1. WTe2 (R3m): r2SCAN+rVV10 occupation n_5d per W atom 5.2, VBM-referenced center of mass of the occupied W 5d partial DOS -2.46 eV, occupation n_5s per Te atom 1.8, VBM-referenced center of mass of the occupied Te 5s partial DOS -11.43 eV, occupation n_5p per Te atom 4.1, VBM-referenced center of mass of the occupied Te 5p partial DOS -3.27 eV
2. Y3Mg2Au4 (Amm2): r2SCAN meta-GGA CIELAB lightness L* 82, a* (CIELAB colour) -4, CIELAB yellow-blue coordinate b* 5, C* value in CIELAB color space 6
3. Na2PrSmSe4 (P2/m): r2SCAN+rVV10 VB1–VB2 splitting 0.00 eV
4. freieslebenite AgPbSbS3: r2SCAN meta-GGA calculated band gap 0.93 eV; vs experiment: band gap 1.5 eV (freieslebenite)
5. MgVF4 (Cmmm): r2SCAN+U average volume of magnesium atoms by Bader partitioning 4.5 Å3, average volume of vanadium atoms by Bader partitioning 10.2 Å3, average volume of fluorine atoms by Bader partitioning 13.8 Å3
6. Cu2InS3 (Cc): r2SCAN meta-GGA C46 -10.2 GPa
7. K2PaUTe4 (P2/m): HSE06 hybrid DFT calculated band gap 0.00 eV
8. C12H36Cl2P4W (I-42m): r2SCAN+rVV10 μ_0M 0.045 T